amorphous HfO2 (6.7 F nm⁻²), ligand transfer F* + GaCl3 → Cl* + GaFCl2, which hands Cl to a top Hf atom (originally bonded to 5 F and 1 O), lateral cell area of 1.19 nm² / r2SCAN+rVV10 (remark: this method missed its lab check on barriers; a higher saddle may lie on the way; a lower path may exist; a more strongly bound state lies off this path; one patch of a glass that a learned potential made; the barrier may be largely the molecule's release from another site; the surface is metastable, as it has a lower form) / overall activation barrier including product desorption (maximum energy increase from any state to a subsequent one): 2.24 eV
amorphous Al2O3 with 7.2 F per nm², etch step *AlF2 + *O + HF(g) + HF(g) → *AlF2-F + *O-H + HF(g) (HF splitting its H-F bond over AlF2 and O, with a second HF as the proton's relay), at a site with one Al that starts bonded to F at 1.65, F at 1.72, O at 1.79 and O at 1.82 Å, 1.11 nm² cell / HSE06-D3(BJ)//r2SCAN+rVV10 (remark: not checked against measurements; a better way to the gas may need less; a higher saddle may lie on the way; a lower path may exist; one patch of a glass that a learned potential made; one site of one small amorphous model; the barrier may be largely the molecule's release from another site; the surface is metastable, as it has a lower form) / overall E_a (max. rise from any state to a later one, incl. desorption): 1.42 eV
outward diffusion of C at the TiN(100) surface, 1.4 C atoms/nm², from its most stable site up to 2.15 Å deep to that on the surface / BEEF-vdW on rescaled rev-vdW-DF2 geometries (remark: not checked against measurements; a host atom moved far off its site) / effective barrier for the overall process, ZPE not included: 0.85 eV
amorphous SiO2 with 4.1 OH per nm², reaction O-H* + O-Pd(hfac)* → (O)2Pd* + Hhfac (later ligand exchange; following O-H* + Pd(hfac)2 → O-Pd(hfac)* + Hhfac; the grafted Pd is bonded to one O and one OH of the surface), 1.45 nm² cell / HSE06-D3(BJ)//r2SCAN+rVV10 with a ωB97M-V cluster correction (remark: r2SCAN+rVV10 missed its lab check on barriers; may be largely strain; one patch of a glass that a learned potential made; the path ends above the lowest product, and the step's own rise may be far lower) / overall E_a (max. rise from any state to a later state, incl. desorption): 3.36 eV
inward migration of H at the NiAl(100) surface with Al termination, starting at the energetically preferred surface site and ending at the preferred site in the first 2.15 Å below the surface, 1.5 H atoms/nm² / RPBE on rescaled rev-vdW-DF2 geometries (remark: not checked against measurements) / effective barrier for the overall process, ZPE not included: 1.44 eV
adsorbate-free MgO(100), etch step *Mg + *OH + HBr(g) → *Mg-Br + H2O(g) (HBr turning OH into H2O; once the site has reacted with 1 HBr), periodic slab with a lateral area of 1.41 nm² / RPBE//r2SCAN+rVV10 (remark: not checked against measurements; a barrierless path may exist; a higher saddle may lie on the way; includes a rearrangement after desorption) / overall E_a (max. rise from any state to a later one, incl. desorption): 0.95 eV
migration of the S atom deeper into Ti at its (0001) surface, S areal density 1.9 nm⁻², from the energetically preferred site in the top 2.15 Å to that 2.15–4.3 Å below the surface / rev-vdW-DF2 (remark: not checked against measurements; magnetic, but relaxed without spin) / effective barrier for the overall process, ZPE not included: 1.34 eV / ZPE correction to E_a: -0.01 eV / pre-exponential factor at 300 °C: 5.3e+12 s⁻¹
outward transport of nitrogen atoms at the Al3Ta (110) facet terminated by aluminum, 4.3 nitrogen adatoms per square nanometer (3 per cell), all left on the surface but the most weakly bound, which reaches its best buried site no deeper than 2.15 Å from its best site 2.15 to 5 Å down / RPBE on rescaled rev-vdW-DF2 geometries (remark: not checked against measurements) / effective barrier for the overall process, ZPE not included: 0.56 eV
near-surface diffusion of P deeper into Al/Ir-terminated IrAl(110), 2.0 P nm⁻², incorporation from the most stable surface site into the most stable subsurface site (2.15–4.3 Å deep) / BEEF-vdW on rescaled rev-vdW-DF2 geometries (remark: not checked against measurements; a whole plane shifted sideways, so it may depend on the slab's size; a lower route may have been missed; the saddle leads to a state with a displaced host atom) / effective barrier for the overall process, ZPE not included: 5.88 eV
CuCl(110) surface, ligand transfer Cl* + Zn(C2H5)2 → C2H5* + ZnCl(C2H5), which hands C2H5 to a top Cu atom (originally bonded to 3 Cl), lateral cell area of 1.60 nm² / r2SCAN+rVV10 (remark: this method missed its lab check on barriers; other bonds change too; the product has a lower form; the saddle may be that of another motion; the whole slab distorted, so it may not be the real surface) / overall activation barrier including product desorption (maximum energy increase from any state to a subsequent one): 1.60 eV
non-crystalline AlOF, ligand transfer F* + Al(C2H5)3 → C2H5* + AlF(C2H5)2, which hands C2H5 to a top Al atom (originally bonded to 4 F and 2 O), lateral cell area of 1.39 nm² / r2SCAN+rVV10 (remark: this method missed its lab check on barriers; a higher saddle may lie on the way; a lower path may exist; a more strongly bound state lies off this path; one site of one small amorphous model; the saddle may be that of another motion; the starting site has a lower form) / overall activation barrier including product desorption (maximum energy increase from any state to a subsequent one): 1.65 eV
outward C diffusion step at the TiSi(210) surface terminated by Si and Ti, axes b < c < a, 1.0 C atoms/nm², from its most stable site up to 2.15 Å deep to that on the surface / BEEF-vdW on rescaled rev-vdW-DF2 geometries (remark: not checked against measurements; a host atom moved far off its site) / effective barrier for the overall process, ZPE not included: 0.86 eV